Formula	Case	Functional	Remark	Result
amorphous In-Ga-Zn-O (In:Ga:Zn = 5:1:3)	O atom (bonded to 2 In, 1 Ga and 1 Zn; 3.53 Å from the defect) at interstitial H (charge +1; as a hydroxyl; nearest metals In at 2.5 Å, Ga at 2.5 Å, Zn at 2.9 Å, In at 2.9 Å and In at 3.1 Å)	HSE06 on r2SCAN geometries	such values missed their lab check; a learned potential made the glass; includes a lasting rearrangement of the glass	¹⁷O quadrupole coupling constant (C_Q) -3.11 MHz
amorphous ternary oxide containing gallium and zinc in a mole ratio of 2 to 1	O atom (bonded to 3 Ga; 3.11 Å from the defect) at interstitial H (charge -1; as a hydroxyl; nearest metals Zn at 2.3 Å, Ga at 2.4 Å, Ga at 2.5 Å, Zn at 2.6 Å and Ga at 3.3 Å)	r²SCAN	such values missed their lab check; a learned potential made the glass; it may ionize in a larger cell; metals trap two of the electrons	¹⁷O quadrupole coupling constant (C_Q) 5.49 MHz; electric-field-gradient (EFG) asymmetry η 0.62
amorphous In-Ga-Zn-O (In:Ga:Zn = 3:2:1)	O atom (bonded to 3 In and 1 Ga; 2.95 Å from the defect) at interstitial H (charge -1; as H on metal; nearest metals In at 1.8 Å, Ga at 2.5 Å, Zn at 2.7 Å, In at 3.0 Å and Ga at 3.1 Å)	HSE06 on r2SCAN geometries	such values missed their lab check; a learned potential made the glass; usually not the lowest form at this charge	¹⁷O quadrupole coupling constant (C_Q) 2.03 MHz
amorphous ternary oxide containing gallium and zinc in a mole ratio of 5 to 1	O atom (bonded to 3 Ga; 3.34 Å from the defect) at an O vacancy holding one H (charge +1; as H on metal; the missing O was bonded to 2 Ga and 1 Zn; nearest metals Ga at 1.6 Å, Zn at 2.3 Å, Ga at 2.8 Å, Ga at 2.8 Å and Ga at 3.2 Å)	r²SCAN	such values missed their lab check; a learned potential made the glass	¹⁷O quadrupole coupling constant (C_Q) 5.47 MHz; electric-field-gradient (EFG) asymmetry η 0.50
amorphous ternary oxide containing indium and zinc in a mole ratio of 1 to 2	O atom (bonded to 2 In and 2 Zn at 1.97 to 2.20 Å), defect-free, quenched sample 3	HSE06 on r2SCAN geometries	such values missed their lab check; a learned potential made the glass	¹⁷O quadrupole coupling constant (C_Q) 1.61 MHz
amorphous In-Zn oxide (In:Zn = 2:1)	O atom (bonded to 4 In at 2.12 to 2.38 Å), defect-free, quenched sample 5	HSE06 on r2SCAN geometries	such values missed their lab check; a learned potential made the glass	¹⁷O quadrupole coupling constant (C_Q) 2.79 MHz
amorphous In-Ga-Zn oxide (In:Ga:Zn = 1:4:1)	O atom (bonded to 2 Ga and 1 Zn; 1.61 Å from the defect) at interstitial H (charge +1; as a hydroxyl; nearest metals Zn at 2.5 Å, Ga at 2.5 Å, Ga at 2.6 Å, Zn at 2.6 Å and Ga at 2.7 Å)	HSE06 on r2SCAN geometries	such values missed their lab check; a learned potential made the glass	¹⁷O quadrupole coupling constant (C_Q) 4.27 MHz
amorphous ternary oxide containing gallium and zinc in a mole ratio of 1 to 1	O atom (bonded to 1 Ga and 3 Zn; 3.75 Å from the defect) at an O vacancy holding two H (charge +2; as one H on metal and a hydroxyl; the missing O was bonded to 2 Ga and 1 Zn; nearest metals Ga at 1.7 Å, Ga at 1.9 Å, Zn at 2.3 Å, Zn at 2.7 Å and Ga at 3.4 Å)	HSE06 on r2SCAN geometries	such values missed their lab check; a learned potential made the glass	¹⁷O quadrupole coupling constant (C_Q) -3.00 MHz
amorphous In-Ga-Zn-O (In:Ga:Zn = 3:1:1)	O atom (bonded to 4 In; 2.92 Å from the defect) at interstitial H (charge -1; as H on metal; nearest metals In at 1.8 Å, In at 2.3 Å, In at 2.7 Å, In at 3.0 Å and Ga at 3.2 Å)	LAK on r2SCAN geometries	such values missed their lab check; a learned potential made the glass; usually not the lowest form at this charge	¹⁷O quadrupole coupling constant (C_Q) -1.43 MHz
amorphous In-Ga-Zn oxide (In:Ga:Zn = 2:3:1)	O atom (bonded to 1 In, 1 Ga and 1 Zn at 1.84 to 2.04 Å), defect-free, quenched sample 7	r²SCAN	such values missed their lab check; a learned potential made the glass	¹⁷O quadrupole coupling constant (C_Q) 4.54 MHz; electric-field-gradient (EFG) asymmetry η 0.69
amorphous ternary oxide containing indium and gallium in a mole ratio of 2 to 1	O atom (bonded to 3 In and 1 Ga; 3.93 Å from the defect) at an O vacancy (charge 0; the missing O was bonded to 2 In and 1 Ga; nearest metals In at 1.7 Å, In at 1.9 Å, Ga at 2.0 Å, In at 3.6 Å and In at 3.8 Å)	r²SCAN	such values missed their lab check; a learned potential made the glass	¹⁷O quadrupole coupling constant (C_Q) 2.08 MHz; electric-field-gradient (EFG) asymmetry η 0.62
amorphous ternary oxide containing indium and gallium in a mole ratio of 1 to 5	O atom (bonded to 1 In and 2 Ga at 1.86 to 2.09 Å), defect-free, quenched sample 4	HSE06 on r2SCAN geometries	such values missed their lab check; a learned potential made the glass	¹⁷O quadrupole coupling constant (C_Q) 5.36 MHz
amorphous Ga-Zn oxide (Ga:Zn = 1:2)	O atom (bonded to 1 Ga and 3 Zn; 2.73 Å from the defect) at interstitial H (charge +1; as a hydroxyl; nearest metals Ga at 2.4 Å, Zn at 2.5 Å, Zn at 2.6 Å, Zn at 2.8 Å and Ga at 2.9 Å)	r²SCAN	such values missed their lab check; a learned potential made the glass; includes a lasting rearrangement of the glass	¹⁷O quadrupole coupling constant (C_Q) -3.23 MHz; electric-field-gradient (EFG) asymmetry η 0.79
amorphous ternary oxide containing indium and gallium in a mole ratio of 1 to 2	O atom (bonded to 2 In and 1 Ga; 3.81 Å from the defect) at interstitial H (charge -1; as a hydroxyl; nearest metals Ga at 2.5 Å, In at 2.7 Å, Ga at 2.8 Å, Ga at 3.0 Å and In at 3.1 Å)	HSE06 on r2SCAN geometries	such values missed their lab check; a learned potential made the glass; metals trap two of the electrons, and in HSE06 such forms are almost never as stable as charge +1	¹⁷O quadrupole coupling constant (C_Q) 5.53 MHz
amorphous InGaZnO₄ quenched at 3 K/ps	O atom (bonded to 2 In and 1 Ga; 3.47 Å from the defect) at interstitial H (charge +1; as a hydroxyl; nearest metals Ga at 2.4 Å, Zn at 2.5 Å, In at 2.9 Å, Zn at 3.0 Å and Ga at 3.3 Å)	r²SCAN	such values missed their lab check; a learned potential made the glass	¹⁷O quadrupole coupling constant (C_Q) 3.91 MHz; electric-field-gradient (EFG) asymmetry η 0.49
amorphous In-Ga-Zn oxide (In:Ga:Zn = 2:1:3)	O atom (bonded to 2 In and 2 Zn; 2.97 Å from the defect) at an O vacancy (charge 0; the missing O was bonded to 1 In, 1 Ga and 1 Zn; nearest metals Ga at 1.7 Å, Zn at 1.7 Å, In at 2.2 Å, In at 3.0 Å and Zn at 3.3 Å)	r²SCAN	such values missed their lab check; a learned potential made the glass	¹⁷O quadrupole coupling constant (C_Q) 2.93 MHz; electric-field-gradient (EFG) asymmetry η 0.15
amorphous ternary oxide containing indium and zinc in a mole ratio of 5 to 1	O atom (bonded to 3 In and 1 Zn; 2.76 Å from the defect) at an O vacancy (charge +2; the missing O was bonded to 3 In; nearest metals In at 2.2 Å, In at 2.4 Å, In at 2.7 Å, Zn at 2.9 Å and In at 3.4 Å)	LAK on r2SCAN geometries	such values missed their lab check; a learned potential made the glass	¹⁷O quadrupole coupling constant (C_Q) 2.65 MHz
amorphous In-Ga-Zn-O (In:Ga:Zn = 1:2:1)	O atom (bonded to 1 In and 2 Ga; to 2 In and 2 Ga without the defect; 2.82 Å from the defect) at an O vacancy (charge 0; the missing O was bonded to 2 Ga and 2 Zn; nearest metals Ga at 1.3 Å, Zn at 1.8 Å, Zn at 2.0 Å, Ga at 2.4 Å and Ga at 3.2 Å)	LAK on r2SCAN geometries	such values missed their lab check; a learned potential made the glass; includes a lasting rearrangement of the glass	¹⁷O quadrupole coupling constant (C_Q) -4.25 MHz
amorphous In-Ga-Zn-O (In:Ga:Zn = 4:1:1)	O atom (bonded to 2 In and 2 Ga; 3.21 Å from the defect) at an O vacancy holding one H (charge +1; as H on metal; the missing O was bonded to 4 In; nearest metals In at 2.1 Å, In at 2.3 Å, In at 2.5 Å, In at 2.6 Å and Ga at 3.3 Å)	LAK on r2SCAN geometries	such values missed their lab check; a learned potential made the glass	¹⁷O quadrupole coupling constant (C_Q) 4.23 MHz